Simulation summary

Crystal & Space group & System & Method & Remark & Result \\
\hline
BaTaS$_{3}$ & P6$_{3}$/mmc, no. 194 & (10$\bar{1}$0) facet, 11.7 Å slab & DFT-PBE & - & work function 2.94 eV \\
HfZrO$_{4}$ & Cmmm, no. 65 & (100) facet, 6.8 Å slab & DFT-PBEsol & - & γ$_{surf}$ 0.87 J/m^2 \\
Rb$_{2}$S & Pnma, no. 62 & (010) facet, 10.1 Å slab & DFT-PBEsol & - & E$_{vac}$ − E$_{VBM}$ 2.92 eV \\
Na$_{2}$CeYSe$_{4}$ & C2/m, no. 12 & (010) facet, 4.2 Å slab & DFT-r2SCAN & - & largest local spin magnetic moment μ$_{spin}$ 0.976 μ_B \\
Fe$_{3}$Co & Immm, no. 71 & (010) facet, 5.9 Å slab & DFT-r2SCAN & - & work function 4.91 eV \\
orthorhombic CuSe$_{2}$ & - & (010) facet, 9.2 Å slab & DFT-PBEsol & - & work function 5.12 eV \\
TaNbN2 & P-6m2 & - & SevenNet-l3i5 (machine-learned potential) & - & shear modulus (VRH average) 190.5 GPa; Hill-averaged Young's modulus 480.4 GPa; C$_{11}$ 554.8 GPa; C$_{12}$ 244.4 GPa; C$_{13}$ 151.7 GPa; C$_{33}$ 830.1 GPa \\
BaTiS$_{3}$ & Pm, no. 6 & - & DFT-PBE & - & lattice constant a 4.894 angstrom; unit cell dimension b 4.800 angstrom; cell length c 4.894 angstrom \\
MnFe$_{2}$Al & I4/mmm, no. 139 & - & DFT-PBEsol & - & largest local spin magnetic moment μ$_{spin}$ 2.151 μ_B \\
ZrVSi & P4/nmm & neutral V vacancy, 24-atom cell & DFT-PBE & - & density of states within about 0.4 eV of the Fermi energy 0.692 states/eV per atom \\
Pb$_{2}$SeS & P4/mmm, no. 123 & - & WC & doubtful: it includes the strain energy of another functional's geometry & ΔE$_{mix}$ vs. Fm$\bar{3}$m PbS and Fm$\bar{3}$m PbSe 13.23 meV per atom \\
LaPt$_{2}$Si$_{2}$ & P4/nmm, no. 129 & (110) facet, 6.4 Å slab & DFT-PBEsol & - & work function 4.00 eV \\
NbVO5 & Pmn21 & (100) surface, 9.3 Å film & DFT-r2SCAN & - & calculated direct band gap 2.041 eV \\
Sn2Si3C4Ge & P3m1 & P substituting for C (next to 3 Si and 1 Sn), 1 in 16 & DFT-PBE & - & density of states within about 0.4 eV of the Fermi energy 0.114 states/eV per atom \\
ZrTa$_{2}$C$_{3}$ & P$\bar{3}$m1, no. 164 & - & DFT-PBEsol & - & E$_{form}$ -0.80 eV atom⁻¹ \\
AuInSn & P3m1, no. 156 & (11$\bar{2}$0) facet, 7.5 Å slab & DFT-PBE & - & calculated E$_{g}$ 0.00 eV \\